First-principles data

Fe4Pt3Ni [P4/mmm], (110) surface, 5.6 Å film by SOGGA → magnetization M 1.75 μB per atom
CdBa, (110)-oriented slab, about 9 Å thick, with Y for the outermost Ba by DFT-r2SCAN → near-Fermi-level density of states (DOS, window half-width ≈ 0.2 eV) 1.004 states/eV per atom
Ta2Ba4O9 [P63/m, hexagonal], rubidium incorporated on the barium sublattice (site 3 of 3), 1 in 8 by PBE0 → theoretical widest DOS gap near the Fermi level E_F 4.560 eV, net spin magnetization integrated over the cell 1 μ_B, largest on-site spin moment 0.269 μ_B
CoLa2MgO6 [R-3, rhombohedral] by DFT (LDA) → largest on-site spin moment 0.739 μ_B
wolframite indium niobate, nickel incorporated on the indium sublattice, 1 in 4 by DFT-PBEsol (remark: doubtful) → ΔE_sub 3.39 eV
IrRu4(10-11) slab [R-3m, rhombohedral], 9.2 Å film by DFT-PBEsol → surface formation energy 3.41 J m⁻²
BaTeI [C2/m, monoclinic], neutral barium-site vacancy, 30-atom cell, from the pure elements by DFT-PBEsol → E_form 5.06 eV
ZnNi2PdSc4(10-10) slab [R-3m, rhombohedral], 5.2 Å film by DFT-PBEsol → surface formation energy 1.55 J m⁻²
HgZnSeTe [Pm], neutral Te vacancy (next to 2 Hg and 2 Zn), 24-atom cell, from the pure elements by PET-OMat-S (machine-learned potential) → E_form 1.47 eV
Rb2NiCl5 [I4mm], K substituting for Rb, 1 in 8 by PBEsol+DMFT → max. long-lived d moment (PM state) 1.031 μ_B, instantaneous d-shell moment (maximum over sites) 1.389 μ_B
AuRuTi2(110) slab [P4/mmm, tetragonal], 10.7 Å film by DFT-HSE06 (remark: doubtful: it includes the strain energy of another functional's geometry) → surface formation energy 1.82 J m⁻²
CoRhP(100) slab [P4/nmm, tetragonal], 19.2 Å film by DFT-r2SCAN → near-Fermi-level density of states (DOS, window half-width ≈ 0.2 eV) 0.810 states/eV per atom